1. Ga4As3P (P-43m): HSE06 net magnetic moment μ 0.0 μB/atom
2. (21-31)-oriented O3 Y2 surface (R-3): r²SCAN E<sub>surf</sub> 1.3 J m⁻²; vs expt.: O3 Y2 (cubic, Ia-3): mean surface energy = 1.66 J/m² (surface enthalpy)
3. Au4 Mg1 Zn3 (R-3m): r²SCAN E<sub>f</sub> -0.3 eV atom⁻¹
4. La1 O6 Sb1 Si1 (P312): HSE06 theoretical smallest valence-to-conduction band separation at the same k-point 6.08 eV, theoretical band gap in the presence of spin-orbit coupling 5.90 eV, density ρ 5.65 g/cm3, energy relative to the most stable decomposition products 41 meV/atom
5. (111)-oriented S1 Tl1 surface (Fm-3m): r²SCAN vacuum work function 4.0 eV
6. Fe7 Ni3 (C2/m): r2SCAN, from the optical spectrum intraband plasma energy ħω_p 6.34 eV
7. La2Ni2Te (R-3m): r²SCAN E<sub>f</sub> -0.9 eV atom⁻¹
8. Ge2 Ta3 V6 W1 (P3m1): PBEsol bulk modulus B 212 GPa
9. Ag1 Bi9 Mg4 Sr9 (Pmc2<sub>1</sub>): r2SCAN+rVV10 net magnetic moment μ 0.0 μB/atom
10. Al4 Cu1 Ti1 (I4/mmm): r²SCAN electrical resistivity due to phonon scattering at room temperature in the direction of highest conductivity, calculated with r²SCAN 12.71 μΩ cm, ratio of the largest to the smallest principal resistivity calculated with r2SCAN 2.57, phonon-limited resistivity at 77 K from the Ziman formula (r2SCAN) 1.49 μΩ cm, temperature coefficient of the phonon-limited resistivity at room temperature in r2SCAN 0.402 % per K, Drude relaxation time at room temperature (r2SCAN) 13.9 fs, plasma energy ħω_p (r2SCAN) 4.70 eV
11. Hf4 Se5 Te3 (P3m1), temperature: 300, bands: hse06, doping: 20: Boltzmann transport at a constant relaxation time (r2SCAN's bands fitted to HSE06's, with spin-orbit coupling) n-type Seebeck coefficient S (CRTA, n = 10²⁰ cm⁻³, T = 300 K) -176 uV/K, electron conductivity effective mass m*<sub>c</sub> (n = 10²⁰ cm⁻³, T = 300 K) 0.68 mₑ, n-type N<sub>v</sub>*K* at room temperature and a carrier density of 10²⁰ cm⁻³ 3.9, maximum n-type power factor at room temperature (τ = 10 fs) 17.9 μW/(cm K²), best-axis power factor S²σ at optimal electron doping at room temperature for a relaxation time of 10 fs 26.9 μW/(cm K²), n-type PF_best/PF_worst at room temperature and the optimal doping for the best axis 18.2
12. Ge1 Si3 Ti2 (C222<sub>1</sub>): r²SCAN λ × mean-squared phonon energy from r2SCAN (SOC correction included, if any) 319 meV², ω<sub>log</sub> 27.5 meV